First-principles data

Q: What does PBEsol give for Sc2Hf2Cu3Ag (space group I4mm)?
A: The incompressibility is 109 GPa.